{"formula": "wurtzite ZnO doped with 8.33% Cd on the cation sites", "case": "(0001) film, -3% biaxial strain, Zn₄₄Cd₄O₄₈ SQS cell, homogeneous polarization switching via the h-BN-like structure", "xc": "HSE06 on r²SCAN+rVV10 geometries", "computed band gap (at the transition state) [eV]": 2.27}
{"formula": "alpha-Al₂O₃", "sg": "R3̄c", "case": "pair made of interstitial O and a La-on-Al substitution, charge +2, spin 1, about C1 symmetry, nucleus: O with 3 Al at 1.85 to 1.94 Å, 1 O at 2.10 Å and 1 La at 2.25 Å, 2.1 Å from the atom with the most spin", "xc": "HSE06", "isotropic ¹⁷O hyperfine coupling a [MHz]": -38.4, "axial ¹⁷O hyperfine coupling b (A∥ = a + 2b) [MHz]": -28.4, "quadrupole coupling eQVzz/h of ¹⁷O [MHz]": -5.07, "field-gradient asymmetry η": 0.42, "net spin on the atom (in its Voronoi cell) [electrons]": 0.337, "net s spin on the atom (in its PAW sphere) [electrons]": 0.011}
{"formula": "4H-SiC", "case": "Ti-on-C substitution, 4H structure, Ti relaxed to an interstitial-like position next to the vacant hexagonal carbon site, defect charge +2", "xc": "PBEsol (partly with r²SCAN force constants) + T-matrix", "remark": "not checked against measurements; the defect's scattering is probably a little low; a charged defect's resonance can depend on the cell's size; from a small supercell, whose images affect the defect strongly", "lowest resonant phonon-scattering frequency (sharp or broad, from the scattering phase shifts) [THz]": 4.6}
{"formula": "amorphous In-Ga-Zn-O (In:Ga:Zn = 4:1:1)", "case": "O atom (bonded to 3 In and 1 Ga; 2.63 Å from the defect) at an O vacancy (charge 0; the missing O was bonded to 2 In, 1 Ga and 1 Zn; nearest metals Zn at 1.7 Å, Ga at 1.7 Å, In at 2.4 Å, In at 2.4 Å and Ga at 3.3 Å)", "xc": "HSE06 on r²SCAN geometries", "remark": "such values missed their lab check; a learned potential made the glass", "quadrupole coupling C_Q of ¹⁷O [MHz]": 2.47}
{"formula": "Pd2Al3", "sg": "P-3m1", "case": "interstitial N next to a vacancy of Al, vacancy on the 2d Al site, in a hole beside the vacant site", "xc": "RPBE", "remark": "not checked against measurements; a lower pair with a displaced host atom isn't counted; only metastable, as the same atoms are lower as a pair", "formation energy relative to that of N's most stable site (extreme Pd-rich limit, where a native defect costs no energy) [eV]": 1.81, "formation energy relative to that of N's most stable site (extreme Al-rich limit, where a native defect costs no energy) [eV]": 2.96, "formation energy relative to that of N's most stable site (chemical potentials midway between their two extremes) [eV]": 2.22}
{"formula": "reaction Pt(CH3)2(CO)2* → Pt(CH3)(CO)2* + CH3* on Si-terminated PtSi(011) (axes b < a < c) precovered with 5.7 Cl per nm²", "case": "in-plane cell area 1.58 nm²", "xc": "RPBE//rev-vdW-DF2", "remark": "the surface itself rearranges; the reactant is unbound in this method, so this means little", "activation barrier from the adsorbed reactant [eV]": 3.30}
{"formula": "w-AlN", "case": "pair made of an interstitial H atom and a Hf-on-Al substitution, charge +1, spin 1/2, about Cs symmetry, nucleus: N with 4 Al at 1.90 to 1.92 Å and 1 H at 2.05 Å, 2.05 Å from the atom with the most spin, mean of 2 alike", "xc": "r²SCAN on HSE06 geometries", "remark": "this charge is never the stable one; in a test radical the isotropic part was over 25% off the all-electron value", "isotropic ¹⁴N hyperfine coupling a [MHz]": 15.3, "axial ¹⁴N hyperfine coupling b (A∥ = a + 2b) [MHz]": 4.77}
{"formula": "wurtzite GaN alloyed with Sr and Zr at 4.17% and 4.17% of the cation sites, respectively", "case": "stress-free, one Ga₄₄Sr₂Zr₂N₄₈ SQS, homogeneous ferroelectric reversal along the path through the layered-hexagonal nonpolar reference", "xc": "r²SCAN", "remark": "not checked against measurements", "switching barrier [meV per formula unit]": 434.2, "energy of the reversed state relative to the start, with the dopants left in place [meV per formula unit]": 6.7, "spontaneous polarization (half the charge switched along c) [μC/cm²]": 128.0}
{"formula": "beta-Si₃N₄", "sg": "P6₃/m", "case": "interstitial C atom, -2 charge state, 1 × 10²⁰ defects per cm³, excluding scattering by free carriers, isotropic average", "xc": "r²SCAN + T-matrix and Boltzmann transport", "remark": "this method missed its lab check on dopants that give free carriers; the defect's scattering is probably a little low; this method makes the pure crystal's conductivity far too high; a defect's relative effect may be much too large", "reduction of the lattice thermal conductivity at 300 K [%]": 60}
{"formula": "the aqueous oxidation of the Si-Si bond of Si(OH)F-Si on an edge of a ten-atom cage cut from silicon and capped with H, as on a (100) face (a cluster model of silicon) by H2SO5", "case": "3 further explicit waters, etchant at 1 mol/L, its parts already together, multistep oxidation", "xc": "LC-ωPBE-D3(BJ)/SMD//B3LYP-D4", "remark": "this method missed its lab check; the change with temperature is unreliable; a lower path may exist", "log10 of the Eyring rate per bond in s⁻¹ (80 °C, 1 mol/L of preassociated etchant)": -1.3, "log10 of the Eyring rate per bond in s⁻¹ (130 °C, 1 mol/L of preassociated etchant)": -0.9}
{"formula": "thermal atomic layer deposition of Mo₅Si₃ from MoO₂Br₂ followed by Si₃H₈ on the Si-terminated Mo₅Si₃(110) surface", "case": "doses: 10 Pa for 2 s then 100 Pa for 10 s, with 5 s purges", "xc": "a mean-field microkinetic model on r²SCAN+rVV10//rev-vdW-DF2 (worse than guessing on published processes)", "remark": "this model missed its lab check; some by-products' volatility is assumed; saturation is unsure, as dense layers rebuild the surface; no growth of Mo5Si3, with solid SiO2 favoured; that may be false, as this functional puts deposition too far uphill; not yet steady", "net Mo growth per cycle (200 °C) [atoms/nm²]": 0.00, "net Si growth per cycle (200 °C) [atoms/nm²]": 0.00}
{"formula": "Be-doped InAlP₂ (P-4m2, 1.4×10²¹ cm⁻³, 12.5% of In sites substituted)", "case": "periodically doped ordered alloy, neutral impurities, r2SCAN cell parameters from before doping, excluding SOC", "xc": "r²SCAN", "remark": "not checked against measurements", "number of free holes per dopant": 1}
{"formula": "wurtzite GaN", "case": "pair made of a Sn-on-Ga substitution and a Li-on-Ga substitution, charge 0, spin 1/2, about C1 symmetry, nucleus: N with 4 Ga at 1.95 Å, 2.99 Å from the atom with the most spin", "xc": "PBEsol on HSE06 geometries", "isotropic ¹⁴N hyperfine coupling a [MHz]": 2.72, "axial ¹⁴N hyperfine coupling b (A∥ = a + 2b) [MHz]": 2.94, "quadrupole coupling eQVzz/h of ¹⁴N [MHz]": 0.21, "net spin on the atom (in its Voronoi cell) [electrons]": 0.055}
{"formula": "amorphous MgSiO₃ network", "case": "reaction Si-O + H2 → Si-H + H-O of one molecule with one Si-O bond, product, representative 1.68 Å bond, attacked Si with 4 O neighbours, leaving O with 2 Si + 1 Mg neighbours at 90° and 154° to the bond", "xc": "r²SCAN+rVV10", "remark": "a learned potential made the glass; other bonds change too", "Bader charge of the attacked Si [e]": 3.10, "Bader charge of the leaving O [e]": -1.51, "Bader charge of the molecule's attacking H [e]": -0.67, "Bader charge of the transferred H [e]": 0.66}
{"formula": "gas-phase oxidative-addition pathway from Rh(CH₂CHCH₂)(CO) + GeH₄ to RhH(CH₂CHCH₂)(GeH₃)(CO)", "xc": "ωB97X-D3(BJ)", "remark": "the bond is only partly broken in the product", "Ge-H distance (broken bond, in the product) [Å]": 1.92, "Ge-H Mayer bond order (broken bond, in the product)": 0.33, "Rh-Ge distance (new bond in the product) [Å]": 2.40, "Rh-Ge Mayer bond order (new bond in the product)": 0.75, "Rh-H distance (new bond in the product) [Å]": 1.60, "Rh-H Mayer bond order (new bond in the product)": 0.64}
{"formula": "formation of neutral [Y(C₂H₅O₇P₂)(H₂O)₆] plus H₂O and H⁺ from the [Y(C₂H₆O₇P₂)(H₂O)₇]⁺ cation in water", "case": "ligand, in any protonation state: 1-hydroxyethane-1,1-diphosphonate", "xc": "ωB97M-V/C-PCM//B3LYP-D4 with no outer waters and a literature proton hydration energy", "remark": "the same calculation in ωB97M-V/SMD missed its lab check", "pKa at 25 °C": 5.1}